Computed values

Q: What does DD-PBE0 on HSE06 geometries give for a vacancy of Hf next to a vacancy of O in HfO2 [Pca21] (charge -3, spin 1/2, on the O site with 3 Hf at a mean 2.10 Å, about C1 symmetry, nucleus: Hf with 7 O at 2.04 to 2.27 Å, 3.52 Å from the atom with the most spin) (remark: hardly checked against measurements for such a metal; the electron may be partly the host's own; the orbital term is left out, and may be large; the isotropic part lacks core polarization)?
A: The A_iso(¹⁷⁷Hf) is 28.7 MHz and the dipolar ¹⁷⁷Hf hyperfine coupling constant T (A∥ = a_iso + 2T) is 0.70 MHz.